DFT results

Crystal, Case, Functional, Remark, ΔEB(Ga 2p3/2) relative to the substrate line [eV]
non-crystalline InGaZnO4 carrying 6.9 OH per nm² of surface, "surface Ga atom (bonded to 4 O, and to N of the adsorbate; 0.8 Å below the adsorbate-free surface's top heavy atom) beside intact adsorbed Zr(NMe2)4, adsorbate coverage of 0.86 per nm²", HSE06 ΔSCF on r2SCAN+rVV10 geometries, "its lab check passed, but had no case like this; one small patch, and a learned potential made the glass; the surface is metastable, as it has a lower form; at best metastable, as a reacted form is lower", 0.03